DFT results

Compound; Symmetry; Case; Theory; Result
Ag2La4HgSn; Pmmm, orthorhombic; arsenic substituting for tin (AsSn), 1-in-4 replacement; r2SCAN meta-GGA; "lattice parameter along the a axis 3.810 Å; lattice parameter b 7.692 Å; unit-cell edge length c 7.821 Å; mean dopant-site bond length (CN = 14) 3.538 Å; relative change in volume per atom -1.343 %"
MoNiAu2; P4mm; -; r2SCAN meta-GGA; "lattice parameter along the a axis 2.765 Å; unit-cell edge length c 7.923 Å; calculated density 15.03 g/cm^3; ⟨d_NN⟩ 2.647 Å; shortest interatomic distance d_min 2.557 Å"
wurtzite-stannite Cu2HgGeS4; -; tellurium substituting for sulfur (TeS) (site 2 of 3), 1-in-16 replacement; r2SCAN meta-GGA; "lattice parameter along the a axis 7.774 Å; lattice parameter b 6.576 Å; unit-cell edge length c 6.382 Å; mean dopant-site bond length (CN = 4) 2.592 Å; relative change in volume per atom 2.463 %"
Ti3S; Cmcm; P substituting for S, 1 in 6; r2SCAN meta-GGA; "lattice parameter along the a axis 3.354 Å; lattice parameter b 9.376 Å; unit-cell edge length c 7.672 Å; mean dopant-site bond length (CN = 9) 2.545 Å; relative change in volume per atom 0.519 %"
Ba3Ag2; R-3, rhombohedral; lithium substituting for silver (LiAg), 1-in-12 replacement; r2SCAN meta-GGA; "lattice parameter along the a axis 10.58 Å; unit-cell edge length c 19.43 Å; average distance from the dopant site to its nearest neighbor 2.840 Å; relative change in volume per atom 1.370 %"
ordered Sn0.5Ge0.125Si0.375; Amm2, orthorhombic; phosphorus substituting for germanium (PGe), 1-in-4 replacement; r2SCAN meta-GGA; "lattice parameter along the a axis 4.301 Å; lattice parameter b 8.481 Å; unit-cell edge length c 12.03 Å; mean dopant-site bond length (CN = 4) 2.603 Å; relative change in volume per atom -0.184 %"
Zr3SiN; Cmcm; In substituting for Si, 1 in 6; r2SCAN meta-GGA; "lattice parameter along the a axis 3.459 Å; lattice parameter b 11.24 Å; unit-cell edge length c 8.693 Å; mean dopant-site bond length (CN = 8) 2.906 Å; relative change in volume per atom 1.795 %"
Mo2GeSi3; P4mm; Ga substituting for Ge, 1 in 4; r2SCAN meta-GGA; "lattice parameter along the a axis 3.225 Å; unit-cell edge length c 7.961 Å; mean dopant-site bond length (CN = 10) 2.668 Å; relative change in volume per atom 0.016 %"